DFT results

Q: What does GGA-PBEsol give for the open step along [11-2] on the (111) surface of NiSi2 (fluorite structure, unreconstructed, terrace ending in a whole Si-Ni-Si layer, one layer high, from the vicinal (021) surface with terraces 3.8 Å wide, lowest-energy edge termination in PBEsol at midway chemical potentials, whose least coordinated atom is Si with 6 neighbours, with 1 more Si atom per period than the crystal and its terraces would have, mean over the Si atoms with 6 neighbours within 2.80 Å)?
A: The displacement u_⊥ from the bulk lattice site (normal to the vicinal plane, positive outwards) is -0.09 Å and the mean bond strain with respect to the bulk crystal is -0.8 %.

Task: estimate the GGA-PBEsol result for the surface step with line direction [0001] on the (10-10) plane of Ru [No. 194] (unreconstructed, terrace ending in a close pair of planes, one layer high, from the vicinal (2-1-10) surface with terraces 4.0 Å wide, second lowest-energy edge termination in PBEsol, whose least coordinated atom is Ru with 5 neighbours, for the Ru atom with 11 neighbours within 3.15 Å).
Answer: displacement u_⊥ from the bulk lattice site (normal to the vicinal plane, positive outwards) 0.06 Å, mean bond strain with respect to the bulk crystal 0.1 % and occupied d-band center relative to the Fermi level -3.18 eV

Task: estimate the GGA-PBEsol result for the ledge along [010] on the (100) surface terminated by the Al layer of AlRu [No. 221] (unreconstructed, one layer high, from the vicinal (501) surface with terraces 14.9 Å wide, lowest-energy edge termination in PBEsol at midway chemical potentials, whose least coordinated atom is Al with 6 neighbours, with 0.5 more Al atoms per period than the crystal and its terraces would have, for the Ru atom with 12 neighbours within 3.09 Å).
Answer: displacement u_⊥ from the bulk lattice site (normal to the vicinal plane, positive outwards) 0.07 Å, mean bond strain with respect to the bulk crystal -0.5 % and occupied d-band center relative to the Fermi level -2.49 eV

Q: What does GGA-PBEsol give for the close-packed B-type step (triangular microfacet) on the (111) surface of Ir [No. 225] (unreconstructed, one layer high, from the vicinal (775) surface with terraces 14.9 Å wide, for the Ir atom with 11 neighbours within 3.25 Å)?
A: The displacement u_⊥ from the bulk lattice site (normal to the vicinal plane, positive outwards) is 0.08 Å, the mean bond strain with respect to the bulk crystal is 0.3 % and the occupied d-band center relative to the Fermi level is -3.54 eV.

Q: What does r²SCAN give for AlNi (211) [No. 221] (16.3 Å slab, relaxed in the 1×1 cell, cut between atomic planes 1.17 Å apart, with Ni and Al outermost on both sides, for the Ni atom 1.09 Å below the outermost atom)?
A: The atomic displacement along the outward surface normal from the bulk-truncated position is 0.03 Å, the displacement parallel to the surface from the ideal bulk site is 0.03 Å, the QTAIM atomic charge is -1.64 e and the shortest nickel-aluminum distance is 2.459 Å.

Q: What does GGA-PBEsol give for the step along [1-10] on the (110) surface of Cu [Fm-3m] (unreconstructed, one layer high, from the vicinal (5 5 -1) surface with terraces 8.9 Å wide, mean over the Cu atoms with 11 neighbours within 3.03 Å)?
A: The displacement u_⊥ from the bulk lattice site (normal to the vicinal plane, positive outwards) is 0.03 Å, the mean bond strain with respect to the bulk crystal is -0.4 % and the occupied d-band center relative to the Fermi level is -2.83 eV.

Q: What does r²SCAN give for HfO2 (-111) [No. 14] (baddeleyite structure, axes a < b < c, β = 100°, 15.7 Å slab, relaxed in the 1×1 cell, cut between atomic planes 0.67 Å apart, with O outermost on both sides, for the O atom 0.55 Å below the outermost atom)?
A: The atomic displacement along the outward surface normal from the bulk-truncated position is 0.02 Å, the displacement parallel to the surface from the ideal bulk site is 0.18 Å, the QTAIM atomic charge is -1.36 e and the shortest oxygen-hafnium distance is 2.109 Å.

Q: What does r²SCAN give for RuSi (111) [No. 221] (16.8 Å slab, relaxed in the 1×1 cell, cut between atomic planes 0.84 Å apart, with Ru outermost on one side and Si on the other, on the side cut with Ru outermost, for the Si atom 0.61 Å below the outermost atom)?
A: The atomic displacement along the outward surface normal from the bulk-truncated position is 0.04 Å, the displacement parallel to the surface from the ideal bulk site is 0.00 Å, the QTAIM atomic charge is 0.63 e and the shortest silicon-ruthenium distance is 2.456 Å.

Q: What does r²SCAN give for O2Si (0001) [No. 152] (α-quartz structure, 16.2 Å slab, relaxed in the 1×1 cell, cut between atomic planes 0.54 Å apart, with O outermost on both sides, for the O atom 2.25 Å below the outermost atom) (remark: may depend on the slab's thickness; the slab may have begun to change phase, so it may depend on the thickness)?
A: The atomic displacement along the outward surface normal from the bulk-truncated position is -0.16 Å, the displacement parallel to the surface from the ideal bulk site is 0.33 Å, the QTAIM atomic charge is -1.64 e and the shortest oxygen-silicon distance is 1.622 Å.

Task: estimate the GGA-PBEsol result for the surface step with line direction [001] on the (110) plane of W [No. 229] (unreconstructed, one layer high, from the vicinal (320) surface with terraces 11.2 Å wide, for the W atom with 8 neighbours within 3.28 Å).
Answer: displacement u_⊥ from the bulk lattice site (normal to the vicinal plane, positive outwards) -0.20 Å, mean bond strain with respect to the bulk crystal -3.1 % and occupied d-band center relative to the Fermi level -2.21 eV

Task: estimate the GGA-PBEsol result for the open step along [11-2] on the (111) surface of Rh [Fm-3m] (unreconstructed, one layer high, from the vicinal (132) surface with terraces 5.3 Å wide, for the Rh atom with 9 neighbours within 3.20 Å).
Answer: displacement u_⊥ from the bulk lattice site (normal to the vicinal plane, positive outwards) -0.05 Å, mean bond strain with respect to the bulk crystal -1.1 % and occupied d-band center relative to the Fermi level -2.62 eV

Task: estimate the GGA-PBEsol result for the [11-2]-oriented open step on the nitrogen-terminated (111) face of NTi [No. 225] (unreconstructed, one layer high, from the vicinal (153) surface with terraces 4.5 Å wide, second lowest-energy edge termination in PBEsol at midway chemical potentials, whose least coordinated atom is N with 2 neighbours, stoichiometric, for the N atom with 4 neighbours within 2.53 Å).
Answer: displacement u_⊥ from the bulk lattice site (normal to the vicinal plane, positive outwards) -0.15 Å and mean bond strain with respect to the bulk crystal -3.9 %

Q: What does r²SCAN give for the (110) surface of AuAl2 [Fm-3m] (fluorite-type structure, 17.0 Å slab, relaxed in the 1×1 cell, cut between atomic planes 2.12 Å apart, with Au and Al outermost on both sides, for the Au atom 2.13 Å below the outermost atom)?
A: The atomic displacement along the outward surface normal from the bulk-truncated position is -0.02 Å, the displacement parallel to the surface from the ideal bulk site is 0.00 Å, the QTAIM atomic charge is -3.56 e and the shortest gold-aluminum distance is 2.595 Å.

Q: What does r²SCAN give for the (10-10) surface of TaN [P-6m2] (WC-type structure, 17.8 Å slab, relaxed in the 1×1 cell, cut between atomic planes 1.70 Å apart, with N outermost on one side and Ta on the other, on the side cut with N outermost, for the outermost N atom)?
A: The atomic displacement along the outward surface normal from the bulk-truncated position is -0.19 Å, the displacement parallel to the surface from the ideal bulk site is 0.00 Å, the QTAIM atomic charge is -1.57 e and the shortest nitrogen-tantalum distance is 2.143 Å.

Q: What does r²SCAN give for the (110) surface of TaC [Fm-3m] (15.8 Å slab, relaxed in the 1×1 cell, cut between atomic planes 1.58 Å apart, with Ta and C outermost on both sides, for the Ta atom 0.19 Å below the outermost atom) (remark: may depend on the slab's thickness; r2SCAN probably overstates the clean faces' magnetism)?
A: The atomic displacement along the outward surface normal from the bulk-truncated position is -0.18 Å, the displacement parallel to the surface from the ideal bulk site is 0.00 Å, the QTAIM atomic charge is 1.60 e and the shortest tantalum-carbon distance is 2.09 Å.

Task: estimate the GGA-PBEsol result for the surface step with line direction [1-11] on the (110) plane of Si2W (C11b structure, unreconstructed, one layer high, from the vicinal (3 2 -1) surface with terraces 9.8 Å wide, second lowest-energy edge termination in PBEsol at midway chemical potentials, whose least coordinated atom is Si with 5 neighbours, with 1 more Si atom per period than the crystal and its terraces would have, mean over the Si atoms with 8 neighbours within 3.13 Å).
Answer: displacement u_⊥ from the bulk lattice site (normal to the vicinal plane, positive outwards) 0.00 Å and mean bond strain with respect to the bulk crystal -0.1 %

Task: estimate the GGA-PBEsol result for the surface step with line direction [1-10] on the (110) plane of Mo [No. 229] (unreconstructed, one layer high, from the vicinal (3 3 -2) surface with terraces 4.7 Å wide, for the Mo atom with 13 neighbours within 3.25 Å).
Answer: displacement u_⊥ from the bulk lattice site (normal to the vicinal plane, positive outwards) 0.08 Å, mean bond strain with respect to the bulk crystal -0.9 % and occupied d-band center relative to the Fermi level -2.70 eV

Task: estimate the r²SCAN result for the (001) surface of NbAl3 [I4/mmm] (D022 structure, 17.1 Å slab, relaxed in the 1×1 cell, cut between atomic planes 2.14 Å apart, with Al outermost on one side and Nb and Al on the other, on the side cut with Al outermost, for the Nb atom 2.09 Å below the outermost atom) (remark: may depend on the slab's thickness).
Answer: atomic displacement along the outward surface normal from the bulk-truncated position 0.02 Å, displacement parallel to the surface from the ideal bulk site 0.00 Å, QTAIM atomic charge -0.58 e and shortest niobium-aluminum distance 2.71 Å

Task: estimate the r²SCAN result for the (110) surface of InP [F-43m] (18.8 Å slab, relaxed in the 1×1 cell, cut between atomic planes 2.09 Å apart, with In and P outermost on both sides, for the P atom 2.32 Å below the outermost atom).
Answer: atomic displacement along the outward surface normal from the bulk-truncated position -0.01 Å, displacement parallel to the surface from the ideal bulk site 0.01 Å, QTAIM atomic charge -0.94 e and shortest phosphorus-indium distance 2.524 Å

Task: estimate the GGA-PBEsol result for the [1-100]-oriented open step edge on the (0001) face of Co [No. 194] (unreconstructed, one layer high, from the vicinal (11-24) surface with terraces 2.5 Å wide, mean of two alternating steps, mean over the Co atoms with 6 neighbours within 2.92 Å).
Answer: displacement u_⊥ from the bulk lattice site (normal to the vicinal plane, positive outwards) -0.13 Å, mean bond strain with respect to the bulk crystal -2.8 %, occupied d-band center relative to the Fermi level -2.08 eV and magnetic moment on the atom 1.91 μ_B

Task: estimate the r²SCAN result for HfN (110) [No. 225] (16.0 Å slab, relaxed in the 1×1 cell, cut between atomic planes 1.60 Å apart, with Hf and N outermost on both sides, for the Hf atom 1.48 Å below the outermost atom) (remark: r2SCAN probably overstates the clean faces' magnetism).
Answer: atomic displacement along the outward surface normal from the bulk-truncated position 0.09 Å, displacement parallel to the surface from the ideal bulk site 0.00 Å, QTAIM atomic charge 2.10 e, shortest hafnium-nitrogen distance 2.116 Å and magnetic moment on the atom 0.01 μ_B

Task: estimate the r²SCAN result for BaF2 (111) [No. 225] (fluorite-type structure, 17.9 Å slab, relaxed in the 1×1 cell, cut between atomic planes 1.79 Å apart, with F outermost on both sides, for the F atom 1.71 Å below the outermost atom).
Answer: atomic displacement along the outward surface normal from the bulk-truncated position -0.03 Å, displacement parallel to the surface from the ideal bulk site 0.00 Å, QTAIM atomic charge -0.86 e and shortest fluorine-barium distance 2.651 Å

Task: estimate the GGA-PBEsol result for a kink in the close-packed type-B ledge, whose riser is a triangular microfacet, on the (111) surface of Pt [No. 225] (unreconstructed, from the vicinal (17 19 9) surface with kinks 12.5 Å apart and terraces 8.0 Å wide, for the Pt atom with 8 neighbours within 3.32 Å).
Answer: displacement u_⊥ from the bulk lattice site (normal to the vicinal plane, positive outwards) -0.11 Å, mean bond strain with respect to the bulk crystal -1.4 % and occupied d-band center relative to the Fermi level -2.72 eV

Q: What does r²SCAN give for PbTe (110) [No. 225] (16.2 Å slab, relaxed in the 1×1 cell, cut between atomic planes 2.31 Å apart, with Pb and Te outermost on both sides, on one of the slab's two faces, for the Pb atom 0.24 Å below the outermost atom)?
A: The atomic displacement along the outward surface normal from the bulk-truncated position is -0.19 Å, the displacement parallel to the surface from the ideal bulk site is 0.22 Å, the QTAIM atomic charge is 0.70 e and the shortest lead-tellurium distance is 3.069 Å.